Within HSE06-D3(BJ)//r2SCAN+rVV10, the reaction Zr-O-H* + GaMe3 → Zr-O-GaMe2* + CH4 (next cycle's ligand exchange; following O-H* + ZrCl4 → O-ZrCl3* + HCl and then O-ZrCl3* + H2O → O-ZrCl2(OH)* + HCl and then O-ZrCl2(OH)* + H2O → O-ZrCl(OH)2* + HCl and then O-ZrCl(OH)2* + H2O → O-Zr(OH)3* + HCl; the grafted Zr is bonded to one O and one OH of the surface) on α-cristobalite SiO2(101) with 4.9 single silanols per nm² (1.63 nm² cell) is found to have a calculated thin-slab Eg including surface states prior to reaction of 7.47 eV, an E_HOMO − E_vac of the slab before the reaction step of -8.60 eV, a slab ε_LUMO referenced to the vacuum level (before reaction) of -1.13 eV, a calculated energy gap of the thin slab including surface states at the reaction's saddle point of 5.95 eV, a calculated post-reaction bandgap of the thin slab with surface states included and any volatile product desorbed of 5.92 eV and a top of the slab's occupied states referenced to vacuum after the step once any gaseous product has left of -7.31 eV. The Si_{Al}–V_{N} pair in AlN (aluminum nitride) (N↑ − N↓ equivalent to 1 μB at q = -1 and 0 μB at q = -2, higher-lying local minimum at q = -1) was studied in HSE06 hybrid DFT (remark: one charge is never the lowest (negative U)), where its mass-weighted lattice relaxation ΔQ between the -1 and -2 charge states equals 2.36 amu^½ Å and its ΔR_max between charge states -1 and -2 equals 0.34 Å.